{"compound": "GaMe2Cl adsorbed on α-cristobalite SiO2(101) with 4.9 single silanols per nm²", "system": "coverage 0.61 per nm², intact", "method": "ωB97M-V//r2SCAN+rVV10", "remark": "the same calculation in r2SCAN+rVV10 missed its lab check; counts from the monomer, though the vapour can be largely dimers", "adsorption energy (negative if bound) [eV]": -1.11}
{"compound": "Al at the Σ13 (431)[-111] symmetric tilt grain boundary in fcc Cu", "system": "substituting on the most open Cu site, one solute atom per 0.98 nm²", "method": "r2SCAN meta-GGA", "remark": "this method missed its lab check", "segregation energy from a substitutional site in bulk Cu (negative if bound) [eV]": -0.17}
{"compound": "amorphous Si3N4 with 4.3 NH2 and 4.3 NH per nm²", "system": "reaction Mo(CO)6 → Mo(CO)5* + CO at a full inhibitor layer of acetylacetone (enol) (bound by Hacac + NH2* → C5H7O2* + NH3; 3.4 per nm²), less one molecule per cell,, 1.16 nm² cell, gas at 10 Pa", "method": "transition-state theory on ωB97M-V//r2SCAN+rVV10", "remark": "not checked against measurements; from a constrained structure, not a true saddle; its edge-sharing tetrahedra may be unusually reactive; one patch of a glass that a learned potential made; the slab has a lower form; with estimated vibrations", "log10 of the net rate per site in s⁻¹, ignoring competing reactions (150 °C)": -15.1, "log10 of the net rate per site in s⁻¹, ignoring competing reactions (250 °C)": -12.2, "log10 of the net rate per site in s⁻¹, ignoring competing reactions (350 °C)": -10.3}
{"compound": "gaseous C5Me5H", "system": "name: pentamethylcyclopentadiene", "method": "binary-encounter-Bethe (BEB) theory on Hartree-Fock orbitals with an ωB97M-V threshold", "remark": "not checked against measurements", "electron-impact ionization rate coefficient (Maxwellian electrons, kT = 2 eV) [m³/s]": 1e-15, "electron-impact ionization rate coefficient (Maxwellian electrons, kT = 3 eV) [m³/s]": 5.9e-15, "electron-impact ionization rate coefficient (Maxwellian electrons, kT = 5 eV) [m³/s]": 3.3e-14, "electron-impact ionization rate coefficient (Maxwellian electrons, kT = 10 eV) [m³/s]": 1.7e-13}
{"compound": "isolated neutral Nb–Ir diatomic system", "system": "lowest state found, referenced to the free atoms", "method": "scalar-relativistic PBE0", "remark": "not checked against measurements; lacks spin-orbit coupling, which matters here", "interaction energy (1.8 Å apart) [eV]": -2.547, "interaction energy (2 Å apart) [eV]": -4.503}
{"compound": "NiAl(110) slab with one W atom substituted at the Al site 4.2 Å below its Al/Ni-terminated surface", "method": "rev-vdW-DF2", "height of W above the clean surface's top atoms [Å]": -4.12, "displacement of W from the lattice site [Å]": 0.05, "distance from W to the nearest Ni [Å]": 2.48, "distance from W to the nearest Al [Å]": 2.89, "Bader charge of W [e]": 0.32, "largest displacement of a host atom [Å]": 0.07}
{"compound": "gaseous BMe(NMe2)", "system": "name: (dimethylamido)(methyl)boron", "method": "ωB97X-D3(BJ)", "B-C distance (center to ligand) [Å]": 1.573, "B-N distance [Å]": 1.385, "C-B-N angle [degrees]": 128}
{"compound": "AlN (wurtzite), Dy content 8.33% of cation sites", "system": "zero pressure, one Al44Dy4N48 SQS", "method": "r2SCAN meta-GGA", "longitudinal sound speed along c at open circuit [km/s]": 9.53}
{"compound": "cyclo[CH2CH2CHCHCH] on Ru/Si-terminated CsCl-type RuSi(110)", "method": "RPBE//rev-vdW-DF2", "remark": "the same calculation in rev-vdW-DF2 missed its lab check", "formation energy (against CH4(g) and H2(g)) [eV]": 6.17}
{"compound": "(010)-oriented monoclinic HfO2 between two (001)-oriented TiN electrodes", "system": "O atom (bonded to 3 Hf at 2.06 to 2.16 Å; 4.4 Å into the monoclinic HfO2(010) from the electrode's outer plane) in a stack", "method": "LAK ΔSCF on r2SCAN geometries", "remark": "atoms' shifts narrowly missed their lab check; one small model of the interface; the stack has a lower, rebuilt form; the oxide's binding energies are probably too high", "core-level O 1s binding energy (from the Fermi level, calibrated to one measured line) [eV]": 531.47}
{"compound": "SiHOC(CH3)(CHC(CH3)(O))* → acac* + SiH* on Ru(10-15)", "system": "acac: acetylacetonate", "method": "r2SCAN+rVV10//rev-vdW-DF2", "remark": "not checked against measurements; a bond is so stretched that an adsorbate may be little more than its pieces", "reaction energy (each species adsorbed separately) [eV]": -0.54}
{"compound": "Rh(111) with adsorbed CH3NHCHCH2", "method": "detailed balance with unit sticking on RPBE//rev-vdW-DF2", "remark": "the same calculation in rev-vdW-DF2 missed its lab check on binding energies", "log10 of the desorption rate constant in s⁻¹ (200 °C)": 11.5, "log10 of the desorption rate constant in s⁻¹ (300 °C)": 12.7, "log10 of the desorption rate constant in s⁻¹ (400 °C)": 13.5}
{"compound": "Al0.83Sc0.17N (wurtzite), Gd content 8.33% of cation sites", "system": "σ = 0, monodomain, single SQS configuration, Al36Sc8Gd4N48", "method": "DFT (PBEsol)", "remark": "the same calculation in r2SCAN+rVV10 missed its lab check", "piezoelectric constant d33 [pm/V]": 16.3, "piezoelectric constant d31 [pm/V]": -6.3, "piezoelectric constant d15 [pm/V]": -3.7, "piezoelectric constant d33,f of a clamped film (along c) [pm/V]": 9.56}
{"compound": "InGaZnO4", "space_group": "P2/m", "system": "interstitial N, with its cations ordered, net spin 0 μB at charge +5 and 1 μB at charge +4", "method": "HISS", "remark": "one charge is never the lowest (negative U); an unsure charge correction; this method missed its lab check", "transition level above valence band (+5/+4) [eV]": 0.75, "transition level below conduction band (+5/+4) [eV]": 3.30}
{"compound": "pre-reactive complex for the oxidative addition reaction PtCl2(CO) + N2H4 → Pt(NH2)2Cl2(CO) in the gas phase", "system": "calculated as a singlet", "method": "ωB97X-D3(BJ)", "entropy at 298 K and 1 bar relative to the separated reactants [J/(mol K)]": -164.5, "total Hirshfeld charge on the first reactant's atoms [e]": -0.28}
{"compound": "(10-10) face of AlN whose topmost Al atoms each carry one NH2 and whose topmost N atoms each carry one H", "system": "band of the antisymmetric N-H stretch of weakly hydrogen-bonded NH2 bonded to Al (3 modes per cell) at the reacting site after the step N-H* + HfCl4 → N-HfCl3* + HCl, A_cell = 0.9 nm²", "method": "r2SCAN+rVV10", "remark": "noisy force constants; the product may have lower forms; rough for a hydrogen-bonded group", "anharmonic wavenumber (Morse estimate) [cm-1]": 3391}